First-principles data

r²SCAN predicts that an In atom (bonded to 6 O at 2.11 to 2.63 Å) in a-In–Ga–Zn–O with cation ratio In:Ga:Zn = 4:1:1 (defect-free, quenched sample 5) (remark: such values missed their lab check, which had only other elements; a learned potential made the glass) has a quadrupole coupling C_Q of ¹¹⁵In of 199 MHz and a field-gradient asymmetry η of 0.54.
HSE06 on r²SCAN geometries predicts that an In atom (neighbours O at 2.10, 2.14, 2.14 and 2.18 Å; H at 1.90 Å; nearest metal Ga at 3.20 Å; 1.9 Å from the defect) at interstitial H (charge -1; as H on metal; nearest metals In at 1.9 Å, In at 2.1 Å, Ga at 2.8 Å, In at 3.0 Å and Ga at 3.0 Å) in amorphous In-Ga-Zn oxide (In:Ga:Zn = 1:4:1) (remark: such values missed their lab check, which had only other elements; a learned potential made the glass; usually not the lowest form at this charge) has a quadrupole coupling C_Q of ¹¹⁵In of 230 MHz and a field-gradient asymmetry η of 0.31.
r²SCAN gives an In atom (bonded to 4 O; 3.60 Å from the defect) at an O vacancy holding two H (charge +2; as one H on metal and a hydroxyl; the missing O was bonded to 3 In; nearest metals In at 2.0 Å, In at 2.1 Å, In at 2.3 Å, Zn at 3.4 Å and In at 3.6 Å) in a-InZnO (In:Zn = 5:1) (remark: such values missed their lab check, which had only other elements; a learned potential made the glass) a quadrupole coupling C_Q of ¹¹⁵In of 249 MHz and a field-gradient asymmetry η of 0.68.
HSE06 on r²SCAN geometries gives an In atom (bonded to 6 O at 2.09 to 2.27 Å) in a-InGaO (In:Ga = 2:1) (defect-free, quenched sample 4) (remark: such values missed their lab check, which had only other elements; a learned potential made the glass) a quadrupole coupling C_Q of ¹¹⁵In of 225 MHz.